With r²SCAN+U, we obtain for RbFeCl3 in C2/c, No. 15 a net moment of 0.00 μB/atom. Calculations on CaFeB14 in Imma with r²SCAN yield a net moment of 0.00 μB/atom. Calculations on Eu6TeO12 in R-3 with r²SCAN yield a net moment of 1.89 μB/atom. With r²SCAN, we obtain for Sr5PtIn2 in Pbam a net moment of 0.08 μB/atom. With r²SCAN, we obtain for FeNiPtCu in I-4m2, No. 119 a net moment of 1.05 μB/atom. With r²SCAN+U, we obtain for Sr5Cr3F19 in P1, No. 1 a net moment of 0.00 μB/atom. With r²SCAN, we obtain for ScTi2Al3 in Imma, No. 74 a net moment of 0.00 μB/atom. With r²SCAN+U, we obtain for CsCuFeF6 in P-1, No. 2 a net moment of 0.00 μB/atom.